First-principles data

HISS run on interstitial fluorine in low-density amorphous InGaZnO₄ (5.24 g/cm³), site mean (remark: a learned potential made the glass; not checked against measurements; a lower hop is often missed; one hop doesn't show how mobile it is) finished: minimum hopping barrier Eb of F in charge state -1 = 1.00 eV
DD-PBE0 run on oxygen interstitial defect in amorphous In-Ga-Zn oxide of metal composition In:Ga:Zn = 1:1:4, site mean (remark: a learned potential made the glass; not checked against measurements; it may sooner change its charge at most sites; a lower hop is often missed) finished: lowest single-hop barrier (charge 0, the O-O bond passes to another pair of O) = 1.46 eV